At the r2SCAN level, rhombohedral KLiGa2H8 (R-3, #148) shows an energy separation between the two highest valence bands of 0.14 eV.
According to r²SCAN+rVV10, tetragonal Pb2MgCl6 (P4_2/mnm, #136) has a lead electric field gradient (Vzz) of -5.04 ×10²¹ V/m², a ηQ(Pb) of 0.68, a magnesium electric field gradient (Vzz) of -0.27 ×10²¹ V/m², a ηQ(Mg) of 0.29, a Mg quadrupolar coupling constant CQ (absolute value) of 1.28 MHz and a frequency of the uppermost Mg NQR line of 0.378 MHz.
According to r²SCAN+rVV10, C12H10N2O3 (P-1) has a conduction-band density-of-states effective mass of 8.1 m₀, an effective density of states at the conduction band edge at room temperature of 5.8e+20 per cm³, a splitting between the lowest and second-lowest conduction bands of 0.09 eV, a hole effective mass of 8.3 m₀, a valence-band density-of-states effective mass of 8.2 m₀ and an effective density of states in the valence band at room temperature of 5.9e+20 per cm³.
At the r2SCAN level, Ca2Ag2Ga3 (C2/m) shows a volume per atom of 21.0 Å^3/atom.
According to r2SCAN, triclinic BaWN3 (P1, #1) has an electron effective mass at 22° from [10−1] of 0.46 m₀, an electron effective mass at 6° from the a axis of 1.0 m₀ and a me* at 3° from the (010) plane normal of 17 m₀.
At the r2SCAN level, monoclinic CaHgSiO4·H2O (Cc, #9) shows a theoretical minimum vertical band gap in the presence of SOC of 2.87 eV.
According to r2SCAN, tetragonal La3AgZn2 (P4/mmm, #123) has an interband ε2 at 3 eV of 8.0 and an interband ε2 at 5 eV of 6.6.
According to r2SCAN, triclinic Y4Zr3O12 (P-1, #2) has an occupation n_4d per Y atom of 1.2, a centroid of the occupied Y 4d PDOS (E_VBM = 0) of -2.31 eV, an occupation n_4d per Zr atom of 1.7, a centroid of the occupied Zr 4d PDOS (E_VBM = 0) of -2.77 eV, an occupation n_2p per O atom of 4.9 and a centroid of the occupied O 2p PDOS (E_VBM = 0) of -1.72 eV.